According to GGA-PBEsol, the (010) facet of monoclinic Cd3ZnSe3Te (Cm) (film 10.7 angstroms in thickness) has a γ_surf of 0.3 J/m2.
At the MACE-MPA-0 (machine-learned potential) level, the (110) facet of orthorhombic Ba3Ag5 (Cmcm) (film 8.9 angstroms in thickness) shows a γ_surf of 0.5 J/m2.